Calculated properties

LDA gives Ra2YAsO6 (Fm-3m) (remark: doubtful) an electron band mass of 0.41 m_0.
r2SCAN gives SrSn3S4 (R-3m) an electron band mass of 0.22 m_0.
vdW-DF2 gives ZnN2F2 (C2/m) an electron band mass of 0.79 m_0.
PBEsol gives Al6P2AsSb3 (P3m1) (remark: doubtful: the gap is so narrow that the bands may be inverted) an electron band mass of 0.37 m_0.
TASK predicts that Cd2PAt (I-42d) has an electron band mass of 0.15 m_0.
HLE17 gives HgZnSe2 (Pmc21) an electron band mass of 0.09 m_0.
HSE06+D3(BJ) predicts that Sn2GeS3Se3 (P3m1) has an electron band mass of 0.41 m_0.
r2SCAN+SOC gives InAl3P2Sb2 (Cm) (remark: doubtful) an electron band mass of 0.33 m_0.
optB88-vdW predicts that Hf2SnPtS8 (P3m1) has an electron band mass of 0.55 m_0.
r2SCAN gives CaBe5As4 (P-3m1) an electron band mass of 0.45 m_0.
HSE06 predicts that Ca2PtH4 (I4/mmm) has an electron band mass of 0.19 m_0.
LAK predicts that CsTlBa2Br6 (R3) has an electron band mass of 1.02 m_0.
PBEsol predicts that Cs3KLi2P2 (Pm) has an electron band mass of 0.23 m_0.
optB88-vdW gives Tl5Cl2Br3 (C2/m) (remark: doubtful) an electron band mass of 0.33 m_0.
SG4 gives Ag2TlBiCl6 (R3) an electron band mass of 2.00 m_0.
PBEsol gives Cs2SnP2 (Ibam) an electron band mass of 0.85 m_0.
r2SCAN gives SnHfGe2O7 (C2) an electron band mass of 1.50 m_0.
HSE06 predicts that BaCaY4O8 (F-43m) has an electron band mass of 0.46 m_0.
SCAN+rVV10 predicts that CdSbI (P21/m) (remark: doubtful: the gap is so narrow that the bands may be inverted) has an electron band mass of 0.14 m_0.
mBJ gives Ga3AlPN3 (Pm) an electron band mass of 0.26 m_0.
r2SCAN gives MgCdZn3O5 (Imm2) an electron band mass of 0.21 m_0.
PBEsol predicts that Ba2LuAgO4 (P4/mmm) has an electron band mass of 1.32 m_0.
mTASK gives CaAl2S4 (P-42m) an electron band mass of 0.50 m_0.
PBEsol gives CsIF (I4/mmm) an electron band mass of 0.85 m_0.
HSE06 predicts that Be2CdZnO4 (P3m1) has an electron band mass of 0.50 m_0.
PBEsol predicts that AcZn2PAsN3 (Cm) has an electron band mass of 0.24 m_0.
GAM gives CsKS2 (Imm2) an electron band mass of 0.65 m_0.
HSE06+D3(BJ) gives GeBiTe3 (R-3) an electron band mass of 0.11 m_0.
r2SCAN predicts that Li2BaI4 (C2/m) (remark: doubtful: two programs disagree under PBEsol) has an electron band mass of 0.78 m_0.
LAK gives In2Al4AsPSb4 (Cm) (remark: doubtful: the gap is so narrow that the bands may be inverted) an electron band mass of 0.15 m_0.
PBEsol+D3 gives SiCN2 (Pmn21) an electron band mass of 0.60 m_0.
HISS predicts that Fr2GeCl4 (I4/mmm) has an electron band mass of 0.29 m_0.